AuI2Cl in Cmcm (at 1.5 GPa) was studied in PET-OMAD-S (machine-learned potential), where its volume equals 28.4 A^3/atom.
Within PET-OMat-S (machine-learned potential), orthorhombic GaIn₂AsSb₂ in Pmn2₁ (remark: without LO-TO splitting) is found to have an ω_max(Γ) of 226 cm^-1.
A two-dimensional structure of GeBi₂STe₃ was studied in LDA, where its electron effective mass m* equals 0.09 m0.
rhombohedral ordered In₀.₆Ga₀.₄P in R3m (under uniaxial strain of -0.75% in the [112̄0] direction) was studied in GFN1-xTB (tight binding), where its E(ε) − E(0) equals 0.354 meV per atom and its uniaxial stress σ (positive in tension) equals -0.624 GPa.